DFT results

tetragonal As1 Ba1 F1 Mg1 in P4/nmm by DFT-PBEsol => cell volume per atom 23 A^3/atom
tetragonal Mg1 N5 Zr4 in I4/m by PET-OMat-S (machine-learned potential) => cell volume per atom 12 A^3/atom
rhombohedral O2 Pr1 Rb1 in R-3m by DFT-r2SCAN => cell volume per atom 19 A^3/atom
tetragonal Fe5 Sc4 Zr1 in P4/mmm by MACE-MPA-0 (machine-learned potential) => cell volume per atom 16 A^3/atom
orthorhombic Ir3 Pd5 in Cmmm by vdW-DF2 => cell volume per atom 16 A^3/atom
rhombohedral Hg2 S3 Te2 Zn3 in R3m by DFT-r2SCAN => cell volume per atom 26 A^3/atom
cubic La1 Ni7 O12 in Im-3 by DFT-PBEsol (remark: doubtful) => cell volume per atom 9 A^3/atom
rhombohedral C1 N4 Nb5 in R-3m, under 5 GPa pressure by SevenNet-0 (machine-learned potential) => cell volume per atom 11 A^3/atom
tetragonal Mo4 Ni1 Ti5 in P4/mmm by DFT-r2SCAN => cell volume per atom 15 A^3/atom
cubic Ba1 Li1 O6 Ru1 Sr1 in F-43m by OFR2 => cell volume per atom 12 A^3/atom
tetragonal Au1 F1 Se1 Sr1 in P4/nmm by DFT (LDA) => cell volume per atom 19 A^3/atom
orthorhombic Au1 Pt3 in Cmmm by EAM (force field) => cell volume per atom 16 A^3/atom